First-principles data

crystal & space group & system & theory & ionization potential [eV] \\
\hline
(11$\bar{2}$0)-oriented Sc$_2$PAs surface & P6$_3$/mmc & 5.6 Å slab & r2SCAN & 4.4 \\
(11$\bar{2}$0)-oriented ZrCaP$_2$ surface & R3m & 7.6 Å slab & r2SCAN & 3.9 \\
GaPbIO6 & P312 & (11-20) surface, 10.3 Å film & r2SCAN & 7.5 \\
(1 0 0)-oriented PdRbCsSe$_2$ surface & Imm2 & 7.6 Å slab & r2SCAN & 2.7 \\